Calculations on polar orthorhombic (Pca21) Hf0.5Zr0.5O2 with Ge on 6.25% of the cation sites ((111) film at 0% biaxial strain, one quasi-random Hf15Zr15Ge2O64 cell) with r²SCAN+rVV10 yield an ECN(Ge) of 5.6, a mean bond length at Ge sites of 1.920 Å, an ECN(Hf) of 6.5, a mean bond length at Hf sites of 2.118 Å, an ECN(Zr) of 6.6 and a mean bond length at Zr sites of 2.137 Å.